{"formula": "CaMgF4", "sg": "Cmmm", "case": "(010) surface, 10.7 Å film", "xc": "DFT-PBE", "ionization energy [eV]": 7.98}
{"formula": "(100) SnPbSeTe surface", "sg": "P4/nmm", "case": "4.4 Å thick", "xc": "DFT (LDA)", "ionization energy [eV]": 4.78}
{"formula": "Mo₃TeSe₅", "case": "free-standing 2D crystal", "xc": "DFT-PBEsol", "remark": "doubtful", "ionization energy [eV]": 5.42}
{"formula": "La2Si3N4O3", "sg": "P-421m", "case": "(100) surface, 7.8 Å film", "xc": "DFT-PBE", "ionization energy [eV]": 3.70}
{"formula": "(11-20) Pb₄CdSTe₄ surface", "sg": "R3m", "case": "4.4 Å thick", "xc": "DFT (LDA)", "ionization energy [eV]": 5.07}
{"formula": "rhombohedral bismuth selenide", "sg": "R-3m", "case": "free-standing 2D crystal, thickness of 3 layers", "xc": "PBE+rVV10L", "ionization energy [eV]": 5.53}
{"formula": "(11-20) GaAlN₂ surface", "sg": "P3m1", "case": "7.9 Å thick", "xc": "DFT-PBEsol", "ionization energy [eV]": 5.75}
{"formula": "SnGeBi₄Te₈", "sg": "P-1", "case": "free-standing 2D crystal, thickness of 2 layers", "xc": "SCAN", "ionization energy [eV]": 5.07}